Calculated properties

Crystal & System & Theory & Si-Ge bond length of the newly formed bond in the product [Å] \\
\hline
hydrogen-covered silicon (001) 2×1 surface & reaction SiH4(g) + H* → SiH3* + H2(g) (exchange with a surface group; the two bonds swap partners) at a surface Ge atom next to Ge, A = 2.36 nm² per surface cell & r²SCAN+rVV10 & 2.37 \\